Computed values

With r2SCAN meta-GGA, we obtain for a Zn atom (bonded to 4 O; 2.43 Å from the defect) at interstitial H (charge -1; as a hydroxyl; nearest metals Zn at 2.4 Å, In at 2.5 Å, In at 2.5 Å, In at 2.6 Å and Ga at 2.9 Å) in underdense amorphous InGaZnO4 of density 5.53 g/cm³ (remark: such values missed their lab check; a learned potential made the glass; it may ionize in a larger cell; metals trap two of the electrons, and in HSE06 such forms are almost never as stable as charge +1) a quadrupole coupling C_Q of ⁶⁷Zn of -25.1 MHz and a field-gradient asymmetry η of 0.17.